Calculated properties

amorphous SiO₂ (densified), one NH3 molecule; transition-state theory on PBE0-D3(BJ) on r2SCAN+rVV10 geometries (remark: not checked against measurements; the glass is a bond-switching model; uncertain by an order of magnitude or more; a real film may be far more permeable; in some cells a lower path may be missing, or one of the path's saddles is unconfirmed, so the barrier may be too low); log10 of the permeability in mol/(m s Pa) (dilute gas, 200 °C, median over 5 cells) -28.0; log10 of the permeability in mol/(m s Pa) (dilute gas, 400 °C, median over 5 cells) -24.5; log10 of the permeability in mol/(m s Pa) (dilute gas, 900 °C, median over 5 cells) -20.9